## hexagonal La2O3, germanium dopant on a lanthanum site, charge 0, spin 1/2, about C3v symmetry, nucleus: La with 7 O at 2.39 to 2.74 Å, 5.78 Å from the atom with the most spin, mean of 3 alike
DD-PBE0 on HSE06 geometries results
remark: this charge is never the stable one; the isotropic part lacks core polarization
¹³⁹La isotropic hyperfine coupling constant: 7.20 MHz
lanthanum-139 axial hyperfine parameter b (with A∥ = a + 2b): 0.45 MHz